Calculated properties

Formula & Space group & Theory & Hole eff. mass (directional harmonic avg.) [m_e] & Shear modulus (VRH average) [GPa] & Isotropic Young's modulus in the Voigt–Reuss–Hill (VRH) scheme [GPa] & Voigt-Reuss-Hill Poisson ratio ν$_{VRH}$ & Longitudinal acoustic velocity (polycrystalline average) [km/s] \\
\hline
TlRbBi$_{2}$S$_{4}$ & C2 & DFT (PBEsol) & 0.607 & 8.28 & 21.66 & 0.308 & 2.259 \\